With r²SCAN, we obtain for La₃InSn₃ (C2/m, no. 12) a single-crystal elastic constant C46 of -5.5 GPa.
Calculations on CuN₄H₁₂I₄ (C2/m, no. 12) with r²SCAN+rVV10 yield a single-crystal elastic constant C11 of 20.3 GPa, a single-crystal elastic constant C12 of 13.6 GPa, a single-crystal elastic constant C13 of 10.6 GPa, a single-crystal elastic constant C22 of 25.2 GPa, a single-crystal elastic constant C23 of 1.4 GPa and a single-crystal elastic constant C33 of 44.2 GPa.
Calculations on Nb₃ZnN (Cmcm, no. 63) with r²SCAN yield a single-crystal elastic constant C11 of 307 GPa, a single-crystal elastic constant C12 of 190 GPa, a single-crystal elastic constant C13 of 160 GPa, a single-crystal elastic constant C22 of 291 GPa, a single-crystal elastic constant C23 of 127 GPa and a single-crystal elastic constant C33 of 369 GPa.
With r²SCAN, we obtain for ordered CuIn₀.₇₅Al₀.₂₅Se₂ (P1, no. 1) a single-crystal elastic constant C24 of 9.5 GPa, a single-crystal elastic constant C25 of -0.1 GPa, a single-crystal elastic constant C26 of 0.0 GPa, a single-crystal elastic constant C34 of -9.9 GPa, a single-crystal elastic constant C35 of -0.2 GPa and a single-crystal elastic constant C36 of -0.1 GPa.
With r²SCAN, we obtain for SrLa2HfO6 (R3) a single-crystal elastic constant C11 of 227 GPa, a single-crystal elastic constant C12 of 121 GPa, a single-crystal elastic constant C13 of 68.0 GPa, a single-crystal elastic constant C33 of 119 GPa, a single-crystal elastic constant C44 of 48.5 GPa and a single-crystal elastic constant C14 of 2.1 GPa.
With r²SCAN, we obtain for NaCr₅Se₈ (C2/m, no. 12) a single-crystal elastic constant C44 of 25.5 GPa, a single-crystal elastic constant C55 of 26.9 GPa, a single-crystal elastic constant C66 of 30.9 GPa, a single-crystal elastic constant C15 of 7.0 GPa, a single-crystal elastic constant C25 of 3.0 GPa and a single-crystal elastic constant C35 of 9.2 GPa.
Calculations on YCuZn (C2/m) with r²SCAN yield a single-crystal elastic constant C46 of 13.9 GPa.
Calculations on Cu₃Ag (P1̄, no. 2) with r²SCAN yield a single-crystal elastic constant C44 of 47.4 GPa, a single-crystal elastic constant C55 of 54.3 GPa, a single-crystal elastic constant C66 of 30.2 GPa, a single-crystal elastic constant C14 of 7.0 GPa, a single-crystal elastic constant C15 of -12.0 GPa and a single-crystal elastic constant C16 of 21.4 GPa.
Calculations on Ti₃W(PO₄)₆ (R3, no. 146) with r²SCAN yield a single-crystal elastic constant C11 of 145 GPa, a single-crystal elastic constant C12 of 19.6 GPa, a single-crystal elastic constant C13 of 47.8 GPa, a single-crystal elastic constant C33 of 69.4 GPa, a single-crystal elastic constant C44 of 50.1 GPa and a single-crystal elastic constant C14 of -9.4 GPa.
Calculations on RhZnGe (P4/nmm, no. 129) with r²SCAN yield a single-crystal elastic constant C11 of 173 GPa, a single-crystal elastic constant C12 of 171 GPa, a single-crystal elastic constant C13 of 109 GPa, a single-crystal elastic constant C33 of 253 GPa, a single-crystal elastic constant C44 of 69.9 GPa and a single-crystal elastic constant C66 of 123 GPa.
Calculations on C10H10N6 (P-1) with r²SCAN+rVV10 yield a single-crystal elastic constant C24 of 0.7 GPa, a single-crystal elastic constant C25 of -1.1 GPa, a single-crystal elastic constant C26 of -3.0 GPa, a single-crystal elastic constant C34 of 1.1 GPa, a single-crystal elastic constant C35 of 0.4 GPa and a single-crystal elastic constant C36 of -1.3 GPa.
With r²SCAN, we obtain for Ba2WO3F4 (Cc) a single-crystal elastic constant C46 of 2.3 GPa.
With r²SCAN, we obtain for beta-copper pyrophosphate a single-crystal elastic constant C44 of 88.4 GPa, a single-crystal elastic constant C55 of 73.0 GPa, a single-crystal elastic constant C66 of 25.4 GPa, a single-crystal elastic constant C15 of 22.0 GPa, a single-crystal elastic constant C25 of 41.5 GPa and a single-crystal elastic constant C35 of 72.0 GPa.
Calculations on Ba₂In₂Ga (C2/m, no. 12) with r²SCAN yield a single-crystal elastic constant C46 of -1.4 GPa.
Calculations on La₆Sb₃AsSe₂ (C2/m, no. 12) with r²SCAN+rVV10 yield a single-crystal elastic constant C44 of 66.6 GPa, a single-crystal elastic constant C55 of 29.4 GPa, a single-crystal elastic constant C66 of 26.9 GPa, a single-crystal elastic constant C15 of 18.7 GPa, a single-crystal elastic constant C25 of -9.9 GPa and a single-crystal elastic constant C35 of -7.9 GPa.
With r²SCAN, we obtain for TiMoB3 (Cmcm) a single-crystal elastic constant C44 of 253 GPa, a single-crystal elastic constant C55 of 256 GPa and a single-crystal elastic constant C66 of 260 GPa.
Calculations on C₁₁H₉FN₂O₂ (P1̄, no. 2) with r²SCAN+rVV10 yield a single-crystal elastic constant C11 of 23.9 GPa, a single-crystal elastic constant C12 of 10.6 GPa, a single-crystal elastic constant C13 of 13.4 GPa, a single-crystal elastic constant C22 of 34.9 GPa, a single-crystal elastic constant C23 of 10.4 GPa and a single-crystal elastic constant C33 of 20.7 GPa.
With r²SCAN, we obtain for TaW₈Mo₃ (C2/m, no. 12) a single-crystal elastic constant C44 of 167 GPa, a single-crystal elastic constant C55 of 130 GPa, a single-crystal elastic constant C66 of 132 GPa, a single-crystal elastic constant C15 of -0.1 GPa, a single-crystal elastic constant C25 of 0.3 GPa and a single-crystal elastic constant C35 of -1.1 GPa.
With r²SCAN, we obtain for Ca₂GaSi (P2₁/m, no. 11) a single-crystal elastic constant C46 of 2.1 GPa.
With r²SCAN, we obtain for Sr₂Ti₂SbAsOF₂ (I4mm, no. 107) a single-crystal elastic constant C11 of 153 GPa, a single-crystal elastic constant C12 of 76.2 GPa, a single-crystal elastic constant C13 of 43.6 GPa, a single-crystal elastic constant C33 of 89.5 GPa, a single-crystal elastic constant C44 of 46.8 GPa and a single-crystal elastic constant C66 of 61.2 GPa.
Calculations on La₄Ga₂Si₅ (P2/m, no. 10) with r²SCAN yield a single-crystal elastic constant C44 of 61.3 GPa, a single-crystal elastic constant C55 of 51.7 GPa, a single-crystal elastic constant C66 of 65.4 GPa, a single-crystal elastic constant C15 of -1.0 GPa, a single-crystal elastic constant C25 of 6.6 GPa and a single-crystal elastic constant C35 of -5.6 GPa.
With r²SCAN+U, we obtain for Zn2VO(PO4)2 (I4cm) a single-crystal elastic constant C11 of 140 GPa, a single-crystal elastic constant C12 of 76.6 GPa, a single-crystal elastic constant C13 of 46.2 GPa, a single-crystal elastic constant C33 of 111 GPa, a single-crystal elastic constant C44 of 12.1 GPa and a single-crystal elastic constant C66 of 68.3 GPa.
Calculations on Sc₃S₄ (C2/m, no. 12) with r²SCAN yield a single-crystal elastic constant C44 of 46.5 GPa, a single-crystal elastic constant C55 of 48.9 GPa, a single-crystal elastic constant C66 of 59.7 GPa, a single-crystal elastic constant C15 of 5.5 GPa, a single-crystal elastic constant C25 of -5.2 GPa and a single-crystal elastic constant C35 of 23.9 GPa.
With r²SCAN, we obtain for Ba2ZnSi2O7 (C2/c) a single-crystal elastic constant C46 of -9.3 GPa.